* amorphous oxide with a metal composition of In:Ga:Zn = 4:2:3, O atom (bonded to 2 In and 1 Ga; 3.42 Å from the defect) at interstitial H (charge -1; as a hydroxyl; nearest metals Ga at 2.4 Å, Zn at 2.5 Å, Ga at 2.8 Å, Ga at 2.9 Å and In at 3.0 Å): r2SCAN (remark: such values missed their lab check; a learned potential made the glass; it may ionize in a larger cell; metals trap two of the electrons, and in HSE06 such forms are almost never as stable as charge +1; includes a lasting rearrangement of the glass) NQCC C_Q for ¹⁷O 4.23 MHz, EFG asymmetry parameter η 0.37
* amorphous Al2O3 with 7.2 F per nm², surface F atom (bonded to Al; 0.1 Å below the adsorbate-free surface's top heavy atom) beside intact adsorbed TiCl4, coverage 0.90 per nm²: r2SCAN+rVV10 (remark: one small patch, and a learned potential made the glass; the surface is metastable, as it has a lower form; partly dissociated, with a bond stretched by over 18%; a bond of the surface opens) internuclear distance of the fluorine-aluminum bond 1.63 Å
* gas-phase reaction Ru(dmpd)2 + Si(OH)4 → Ru(OSi(OH)3)(dmpd) + Hdmpd, second reactant: a molecular model of a silanol, in a model with no Si-H; surface modeled: silica; Hdmpd: 2,4-dimethyl-1,3-pentadiene, dmpd: 2,4-dimethylpentadienyl: PBE0-D3(BJ)//ωB97X-D3(BJ) (remark: not checked against measurements; the new group bends back onto the metal, which a surface may not allow) ΔH_rxn at 298 K 121.5 kJ/mol
* defect complex of an oxygen vacancy and an added nitrogen atom near the a-SiO₂/a-InGaZnO₄ heterointerface, distance from interface 1 into the amorphous SiO₂: 0.3 Å: HSE06 (remark: one site in one model; shallow levels aren't counted; the passivant doesn't stay bonded at the defect; a nearby site is lower; a lower state of another sort isn't counted; includes a wider rearrangement of the stack; its depth differs with its charge) q(E_F = E_VBM), a-InGaZnO₄ 4 e, q(E_F = E_CBM), a-InGaZnO₄ -1 e
* isolated neutral Br–Tl atom pair, pair energy minus the sum of the isolated-atom energies, lowest state found: scalar-relativistic CCSD(T) (remark: not checked against measurements) interatomic potential energy U(r) at r = 0.5 Å 3370.5 eV, interatomic potential energy U(r) at r = 0.6 Å 1809.8 eV, interatomic potential energy U(r) at r = 0.7 Å 1054.4 eV, interatomic potential energy U(r) at r = 0.8 Å 641.1 eV, interatomic potential energy U(r) at r = 0.9 Å 395.0 eV, interatomic potential energy U(r) at r = 1 Å 246.4 eV
* beta-gallium sesquioxide (space group C2/m), Cuᵢ defect: DD-RSH-CAM + a hydrogenic model with r2SCAN's band mass (remark: a lower state may be missing; less sure for a partly filled d or f shell; the host's gap may be too wide; this method missed its lab check) donor level (+1/0) above E_v 5.71 eV, donor ionization energy (+1/0) 0.03 eV
* nickel monosilicide (space group Pnma), no deviation from stoichiometry: PBEsol + transition-state theory with r2SCAN vibrations (remark: the same calculation in r2SCAN missed its lab check on diffusion in compounds; a lower path may exist) activation energy for net-transport (non-tracer) diffusion of whole formula units along the b axis at 300 °C 3.30 eV, common logarithm of the b-axis net-transport diffusivity (not the tracer value) of whole formula units in cm²/s at 100 °C -43.7, common logarithm of the b-axis net-transport diffusivity (not the tracer value) of whole formula units in cm²/s at 300 °C -28.2, common logarithm of the b-axis net-transport diffusivity (not the tracer value) of whole formula units in cm²/s at 400 °C -23.8
* isolated neutral He–Co atom pair, pair energy minus the sum of the isolated-atom energies, lowest state found: scalar-relativistic CCSD(T) (remark: not checked against measurements) interatomic potential energy U(r) at r = 2.2 Å 0.448 eV, interatomic potential energy U(r) at r = 2.4 Å 0.283 eV, interatomic potential energy U(r) at r = 2.6 Å 0.173 eV, interatomic potential energy U(r) at r = 2.8 Å 0.102 eV